Calculated properties

## F segregated at the Σ5 (210)[001] symmetric tilt grain boundary in fcc Cu, most stable interstitial site, one solute atom per 0.86 nm²
r2SCAN results
remark: this method missed its lab check
E_seg relative to a substitutional site in bulk Cu (negative if bound): -0.93 eV